Crystal	Space group	System	Functional	Remark	Result
Ca2Ba3Ge2N6	C2/m, #12	-	Meep, on r²SCAN with the gap of HSE06	-	wire-grid extinction ratio (ER) at λ = 193 nm 44.0 dB; transmission of the wire grid at 193 nm 27 %
V2NiO6	C2/m, #12	gap: G0W0, wavelength: 193, period: 100, width: 30, height: 150	Meep, on r²SCAN+U with the gap of VASP's G₀W₀@r²SCAN	-	wire-grid extinction ratio (ER) at λ = 193 nm 42.3 dB; transmission of the wire grid at 193 nm 27 %
InBiS2	C2/m, #12	-	Meep, on r²SCAN+rVV10	-	wire-grid extinction ratio (ER) at λ = 193 nm 24.3 dB; transmission of the wire grid at 193 nm 28 %
Ti7AlLa4Ba4O21N3	P1, #1	-	Meep, on r²SCAN with the gap of HSE06	-	wire-grid extinction ratio (ER) at λ = 193 nm 47.1 dB
pyrite-type MgSe2	-	gap: G0W0, wavelength: 193, period: 100, width: 30, height: 150	Meep, on r²SCAN with the gap of G₀W₀@r²SCAN	-	wire-grid extinction ratio (ER) at λ = 193 nm 37.7 dB; transmission of the wire grid at 193 nm 20 %
FeNi2S3	Pmmn, #59	gap: HSE06, wavelength: 193, period: 100, width: 30, height: 150	Meep, on r²SCAN	-	wire-grid extinction ratio (ER) at λ = 193 nm 26.7 dB; transmission of the wire grid at 193 nm 28 %
Sn2ZnCl6	P1, #1	-	Meep, on r²SCAN with the gap of HSE06	-	wire-grid extinction ratio (ER) at λ = 193 nm 30.8 dB; transmission of the wire grid at 193 nm 29 %
Bi2CaO4	P-1, #2	gap: G0W0, wavelength: 193, period: 100, width: 30, height: 150	Meep, on r²SCAN with the gap of G₀W₀@r²SCAN	-	wire-grid extinction ratio (ER) at λ = 193 nm 40.2 dB; transmission of the wire grid at 193 nm 26 %
NbTiDyCaO4N2	Pc, #7	-	Meep, on r²SCAN with the gap of HSE06	-	wire-grid extinction ratio (ER) at λ = 193 nm 50.9 dB; transmission of the wire grid at 193 nm 28 %
GeSeS	C2, #5	-	Meep, on r²SCAN with the gap of HSE06	-	wire-grid extinction ratio (ER) at λ = 193 nm 30.8 dB; transmission of the wire grid at 193 nm 28 %
NbAlCa2O6	P2_1/c, #14	-	Meep, on r²SCAN with the gap of HSE06	-	wire-grid extinction ratio (ER) at λ = 193 nm 29.6 dB; transmission of the wire grid at 193 nm 27 %
Nb3Ta5Ti8Al8O48	Cm, #8	-	Meep, on r²SCAN with the gap of HSE06	-	wire-grid extinction ratio (ER) at λ = 193 nm 48.6 dB; transmission of the wire grid at 193 nm 27 %
ZnCd2Br6	P-31m, #162	-	Meep, on r²SCAN with the gap of HSE06	-	wire-grid extinction ratio (ER) at λ = 193 nm 35.1 dB; transmission of the wire grid at 193 nm 24 %
4H-InN	-	gap: HSE06, wavelength: 193, period: 100, width: 30, height: 150	an index that was given by hand	with an index that was given by hand	wire-grid extinction ratio (ER) at λ = 193 nm 47.0 dB; transmission of the wire grid at 193 nm 28 %; film refractive index at 193 nm 2.17; 193 nm k value of the film 1.18
CuTl2BrCl2	Cmmm, #65	-	Meep, on r²SCAN with the gap of HSE06	-	wire-grid extinction ratio (ER) at λ = 193 nm 36.1 dB; transmission of the wire grid at 193 nm 28 %
MgNi2Sc7ON7H2	Pmmm	-	Meep, on r²SCAN	-	wire-grid extinction ratio (ER) at λ = 193 nm 32.4 dB; transmission of the wire grid at 193 nm 27 %
Ba2OTe	P4/nmm, #129	gap: HSE06, wavelength: 193, period: 100, width: 30, height: 150	an index that was given by hand	with an index that was given by hand	wire-grid extinction ratio (ER) at λ = 193 nm 47.6 dB; transmission of the wire grid at 193 nm 28 %; film refractive index at 193 nm 2.19; 193 nm k value of the film 1.21
Hf2Mg2Te4IBr3	P3m1, #156	-	Meep, on r²SCAN+rVV10	-	wire-grid extinction ratio (ER) at λ = 193 nm 40.7 dB; transmission of the wire grid at 193 nm 27 %
SnFeCuLiS4	I-4, #82	gap: HSE06, wavelength: 193, period: 100, width: 30, height: 150	Meep, on r²SCAN+U with the gap of HSE06	-	wire-grid extinction ratio (ER) at λ = 193 nm 34.4 dB; transmission of the wire grid at 193 nm 28 %
VNbO5	Pnma, #62	gap: HSE06, wavelength: 193, period: 100, width: 30, height: 150	Meep, on r²SCAN with the gap of HSE06	-	wire-grid extinction ratio (ER) at λ = 193 nm 18.5 dB; transmission of the wire grid at 193 nm 27 %
CrTi2V2O8	P1	-	Meep, on r²SCAN+U with the gap of HSE06	-	wire-grid extinction ratio (ER) at λ = 193 nm 36.1 dB
SnSi4Se6S4	I-4, #82	-	Meep, on r²SCAN with the gap of HSE06	-	wire-grid extinction ratio (ER) at λ = 193 nm 40.3 dB; transmission of the wire grid at 193 nm 26 %
CaY4ReIr2AlH24	R3m	gap: G0W0, wavelength: 193, period: 100, width: 30, height: 150	Meep, on r²SCAN with the gap of G₀W₀@r²SCAN	-	wire-grid extinction ratio (ER) at λ = 193 nm 36.4 dB; transmission of the wire grid at 193 nm 23 %
AgNaSiS3	Cc, #9	gap: HSE06, wavelength: 193, period: 100, width: 30, height: 150	Meep, on r²SCAN with the gap of HSE06	-	wire-grid extinction ratio (ER) at λ = 193 nm 40.9 dB; transmission of the wire grid at 193 nm 27 %
Re4CaB4	P4_2/n, #86	gap: HSE06, wavelength: 193, period: 100, width: 30, height: 150	Meep, on r²SCAN	-	wire-grid extinction ratio (ER) at λ = 193 nm 24.1 dB; transmission of the wire grid at 193 nm 30 %
V2Cu2O7	Fdd2, #43	-	Meep, on r²SCAN+U with the gap of HSE06	-	wire-grid extinction ratio (ER) at λ = 193 nm 36.4 dB; transmission of the wire grid at 193 nm 29 %
TiSb2O5	C2/c, #15	-	Meep, on r²SCAN+rVV10 with the gap of HSE06	-	wire-grid extinction ratio (ER) at λ = 193 nm 37.6 dB; transmission of the wire grid at 193 nm 22 %
BiSbF6	Pmn21	-	Meep, on r²SCAN with the gap of HSE06	-	wire-grid extinction ratio (ER) at λ = 193 nm 12.0 dB; transmission of the wire grid at 193 nm 44 %
Ca2PdSi	P21/m	-	Meep, on r²SCAN	-	wire-grid extinction ratio (ER) at λ = 193 nm 9.1 dB; transmission of the wire grid at 193 nm 22 %
brannerite-type V2CdO6	C2/m, #12	gap: HSE06, wavelength: 193, period: 100, width: 30, height: 150	an index that was given by hand	with an index that was given by hand	wire-grid extinction ratio (ER) at λ = 193 nm 56.9 dB; transmission of the wire grid at 193 nm 28 %; film refractive index at 193 nm 2.20; 193 nm k value of the film 1.17
Fe2CoS3	Pmmn, #59	-	Meep, on r²SCAN with the gap of HSE06	-	wire-grid extinction ratio (ER) at λ = 193 nm 20.5 dB; transmission of the wire grid at 193 nm 36 %
ScGdS3	Pnma, #62	gap: HSE06, wavelength: 193, period: 100, width: 30, height: 150	an index that was given by hand	with an index that was given by hand	wire-grid extinction ratio (ER) at λ = 193 nm 41.5 dB; transmission of the wire grid at 193 nm 27 %; film refractive index at 193 nm 2.20; 193 nm k value of the film 1.27